{"formula": "alpha-quartz SiO2", "sg": "P3221", "case": "vacancy of O next to interstitial H, charge -1, C1 symmetry, local vibrational mode: the 2nd highest of 2, in a phonon gap", "xc": "RPBE at r2SCAN's lattice", "remark": "its lab check passed, but had no case like this", "ω_harm [cm⁻¹]": 944}
{"formula": "otherwise H-terminated Si(110)", "case": "band of the bend of SiH bonded to two Cl and Si (the lower in wavenumber of 2 such; one mode per cell) at the reacting site after the step SiH2Cl2(g) → SiHCl2* + H* (at two bonded surface atoms (bare Si and bare Si)), simulation cell of 1.3 nm²", "xc": "rev-vdW-DF2", "remark": "the product may have lower forms", "harmonic vibrational wavenumber ν̃ [cm⁻¹]": 723}